First-principles data

Formula	Space group	Case	Functional	Remark	Result
WMoN2	P63/mmc	+3% uniaxial strain along [1-100]	SCAN	-	density of states within about 0.2 eV of the Fermi level 0.334 states/eV per atom
SrGeN2	P4/nmm	-	GGA-PBEsol	doubtful	density of states within about 0.2 eV of the Fermi level 0.168 states/eV per atom
PtAl3	C2/m	-	GGA-PBEsol	-	density of states within about 0.2 eV of the Fermi level 0.328 states/eV per atom
CoAgAl	No. 107	+1.6% uniaxial strain along [001], other dimensions held	rev-vdW-DF2	doubtful	density of states within about 0.2 eV of the Fermi level 0.483 states/eV per atom
Pb3HgS2Te2	P4/mmm	-	WC	-	density of states within about 0.2 eV of the Fermi level 0.329 states/eV per atom
CuZn	No. 166	-	PBE+D3(BJ)	-	density of states within about 0.2 eV of the Fermi level 0.273 states/eV per atom; mean Fermi velocity 11.50 10⁵ m/s
WRh	No. 221	-	vdW-DF-C09	-	density of states within about 0.2 eV of the Fermi level 1.665 states/eV per atom; mean Fermi velocity 4.055 10⁵ m/s
SrAl4	No. 139	-	GGA-PBE	doubtful	density of states within about 0.2 eV of the Fermi level 0.239 states/eV per atom